When trigonal InAlWO6 (No. 163) (biaxial ε∥ = +1%, (0001) plane) is calculated with r2SCAN, the computed band-gap energy is 3.0 eV.

When tetragonal BeZnSe2 (No. 115) (-1% strain applied along the [001] axis) is calculated with WC, the computed band-gap energy is 2.3 eV.